Computed values

[PBEsol] In1 Mg1 Sr1 Zn1 (R3m), on the lattice of SrMgAgZn: DOS near E_F (about ±0.2 eV) = 0.619 states/eV per atom, average band velocity magnitude at E_F = 4.818 10⁵ m/s, ħω_p (directional average) = 4.408 eV, free-carrier plasma energy in the ab plane = 4.689 eV, Drude plasma energy ħω_p along the c axis = 3.783 eV, (ρλ)_avg over directions = 14.97 10⁻¹⁶ Ω m²
[r²SCAN] C1 La1 Sn1 Ti2 (P4/mmm) (remark: doubtful: the cells may be in different spin or electronic states, so their differences needn't come from the stated change): DOS near E_F (about ±0.2 eV) = 0.669 states/eV per atom
[HSE06] Co1 Rh1 (Amm2): DOS near E_F (about ±0.2 eV) = 0.390 states/eV per atom, spin polarization around the Fermi energy = -45.08 %, maximum local spin moment = 2.412 μB
[SG4] Lu2 Sn1 (P63/mmc): DOS near E_F (about ±0.2 eV) = 1.230 states/eV per atom
[r2SCAN+SOC] LaZrCu2Sb2 (P-3m1) (remark: doubtful: the average over energy may be far from the value at the Fermi level itself, and can even change the other way): DOS near E_F (about ±0.2 eV) = 0.416 states/eV per atom
[r2SCAN+SOC] Nb4 W1 (R-3m): DOS near E_F (about ±0.2 eV) = 1.090 states/eV per atom
[optB88-vdW] C4 V3 Zr1 (Pmmm): DOS near E_F (about ±0.2 eV) = 0.498 states/eV per atom
[HISS] NbAl2Mn3 (P4/mmm): DOS near E_F (about ±0.2 eV) = 0.244 states/eV per atom, spin polarization around the Fermi energy = -11.43 %, maximum local spin moment = 4.233 μB
[LDA] In2 Te1 (C2/m), -3% biaxial strain in the (001) plane: DOS near E_F (about ±0.2 eV) = 0.329 states/eV per atom
[optB86b-vdW+U] Ce3 Co1 Sn1 (Pm-3m): DOS near E_F (about ±0.2 eV) = 3.511 states/eV per atom, spin polarization around the Fermi energy = 58.83 %, maximum local spin moment = 0.592 μB
[rev-vdW-DF2] Cu1 Te2 Tl1 (I-42d), -0.5% biaxial strain in the (001) plane: DOS near E_F (about ±0.2 eV) = 0.129 states/eV per atom
[r²SCAN] Ag4 Sr1 (I4/mmm): DOS near E_F (about ±0.2 eV) = 0.312 states/eV per atom, ħω_p (directional average) = 5.808 eV, free-carrier plasma energy in the ab plane = 5.937 eV, Drude plasma energy ħω_p along the c axis = 5.539 eV, (ρλ)_avg over directions = 14.24 10⁻¹⁶ Ω m², basal-plane ρλ = 13.47 10⁻¹⁶ Ω m²